Calculated properties

crystal & case & theory & Bi–O distance to the 3 nearest O neighbors [Å] & radial force constant kr between Bi and each of its 3 nearest O neighbours [eV/Å²] & separation between bismuth and its 4th closest neighboring oxygen atom [Å] & spring constant along the line from bismuth to the 4th closest oxygen atom [eV/Å²] \\
\hline
ZnO (zinc oxide) & Zn-site Bi (Bi_Zn), defect charge of +1 & DFT-HSE06 & 2.19 & 9.9 & 2.24 & 7.3 \\